DFT results

Compound  Symmetry  System  Method  Result
Be<sub>2</sub>C  Fm-3m, #225  +2.4% biaxial strain in the (110) plane  DFT (LDA)  energy relative to the unstrained cell 11.61 meV/atom; mean in-plane stress, positive in tension 12.63 GPa
GeSi<sub>5</sub>  C2/m, #12  +1% uniaxial strain along [010]  GFN1-xTB (tight binding)  energy relative to the unstrained cell 0.833 meV/atom; uniaxial stress, positive in tension 1.166 GPa